| Formula | System | Functional | IAO charge on Ga [e] | Intrinsic atomic orbital charge on the malonate ligand [e] | Mean IAO charge of the aqua ligands [e] | q_IAO(most positive H) [e] |
|---|---|---|---|---|---|---|
| [Ga(C3H2O4)(H2O)4]⁺(aq) | octahedral, singlet, ligand bound by 2 carboxyl O; ligand, in any protonation state: malonate | ωB97M-V/SMD//B3LYP-D4 with no outer waters | 1.36 | -1.31 | 0.24 | 0.453 |